DFT results

amorphous-phase AlF$_{3}$, ligand transfer F* + Al(CH3)3 → CH3* + AlF(CH3)2, which hands CH3 to a top Al atom (originally bonded to 5 F), 1.39 nm² cell | HSE06-D3(BJ)//r2SCAN+rVV10 (remark: not checked against measurements; one site of one small amorphous model) | lowest bound-state energy found, referenced to the separated reactants: -2.45 eV | ΔE (most strongly bound state found → separated products): 2.21 eV
fluorinated w-ZnO(10$\bar{1}$0) (11.9 F/nm²), ligand transfer F* + In(CH3)3 → CH3* + InF(CH3)2, which hands CH3 to a top Zn atom (originally bonded to 4 F and 1 O), 1.34 nm² cell | RPBE//r2SCAN+rVV10 (remark: not checked against measurements; the surface is metastable, as it has a lower form) | lowest bound-state energy found, referenced to the separated reactants: 0.01 eV | ΔE (most strongly bound state found → separated products): 0.35 eV
CaF2(111), ligand transfer F* + TiCl4 → Cl* + TiFCl3, which hands Cl to a top Ca atom (originally bonded to 7 F), 1.52 nm² cell | ωB97M-V//r2SCAN+rVV10 (remark: not checked against measurements) | lowest bound-state energy found, referenced to the separated reactants: -1.63 eV | ΔE (most strongly bound state found → separated products): 1.19 eV
surface-fluorinated monoclinic ZrO$_{2}$($\bar{1}$11) (F coverage: 18.0 atoms/nm²), ligand transfer F* + SnCl4 → Cl* + SnFCl3, which hands Cl to a top Zr atom (originally bonded to 5 F and 3 O), 1.33 nm² cell | rev-vdW-DF2//r2SCAN+rVV10 (remark: not checked against measurements; the starting site has a lower form; the surface is metastable, as it has a lower form) | lowest bound-state energy found, referenced to the separated reactants: -0.30 eV